formula & space group & case & method & remark & result \\
\hline
LuAgZnP2 & P3m1 & - & HSE06@PBE & - & computed smallest direct gap 1.575 eV \\
ordered PbSn$_{2}$S$_{0.5}$Se$_{2.5}$ & #8 & -1.5% [001] uniaxial strain, lateral dimensions fixed & PW91 & - & computed band gap 0.27 eV \\
CsPbI$_{2}$Br & #123 & under 2 GPa pressure & MS2 & - & computed smallest direct gap 0.941 eV \\
ordered Sn$_{0.1}$Si$_{0.4}$Ge$_{0.5}$ & #44 & - & vdW-DF-cx & doubtful: it includes the strain energy of another functional's geometry & energy of formation 0.05 eV per atom \\